MgCd2ZnO4 in P2/m, #10, neutral Zn vacancy (VZn), 32-atom cell, from the pure elements; LAK (remark: doubtful: it includes the strain energy of another functional's geometry); formation energy: 5.11 eV
YScO3 (10-11) surface in R-3, #148, 9.1 Å film; HSE06 hybrid DFT; ionization energy: 5.43 eV